DFT results

cubic yttrium sesquioxide (Ia-3, no. 206), Bi_Y, charge +2, on the Y site with 6 O at 2.28 Å, atom: Bi with 6 O at 2.14 Å, part of the defect; HSE06 ΔSCF on r2SCAN geometries (remark: such values missed their lab check, which had only other elements; the frozen core may make Bi's shifts too large); core-level Bi 4f binding-energy shift (relative to Bi on Y's site at charge 0) 1.29 eV